Formula & Space group & System & Functional & Result \\
\hline
Cd₅S₃Se₂ & R3m, no. 160 & +2% isotropic strain within the (0001) plane & DFT-LDA & directionally averaged hole effective mass (harmonic mean) 0.172 m₀; energy relative to the unstrained structure 6.217 meV atom⁻¹; average in-plane stress (tensile positive) 1.925 GPa \\
AgLiCSe₃ & Cc, no. 9 & - & LAK & directionally averaged hole effective mass (harmonic mean) 0.883 m₀ \\
SrCaAsI & Pmm2 & - & DFT (PBEsol) & directionally averaged hole effective mass (harmonic mean) 0.850 m₀ \\
Hf₄Zn₃SnO₁₂ & Im-3, no. 204 & - & mBJ & directionally averaged hole effective mass (harmonic mean) 4.445 m₀ \\